{"compound": "YScGaN3", "space_group": "P3m1", "method": "PET-MAD-S 1.6 (machine-learned potential)", "remark": "without LO-TO splitting", "maximum zone-center phonon frequency (no LO-TO splitting) [cm-1]": 663}
{"compound": "graphite (C)", "space_group": "P63/mmc", "system": "+2% biaxial strain parallel to (0001)", "lab value": "unstrained C (graphite, P63/mmc): highest zone-centre phonon = 1588 cm⁻¹ (E1u infrared-active mode, infrared spectroscopy)", "method": "r2SCAN+rVV10", "remark": "without LO-TO splitting", "maximum zone-center phonon frequency (no LO-TO splitting) [cm-1]": 1434}
{"compound": "EuCaTi2O6", "space_group": "P4/mmm", "method": "MACE-MPA-0 (machine-learned potential)", "remark": "without LO-TO splitting", "maximum zone-center phonon frequency (no LO-TO splitting) [cm-1]": 702}
{"compound": "orthorhombic PbTiCSn", "space_group": "Pmm2", "method": "PBE+D3(BJ)", "remark": "without LO-TO splitting", "maximum zone-center phonon frequency (no LO-TO splitting) [cm-1]": 580}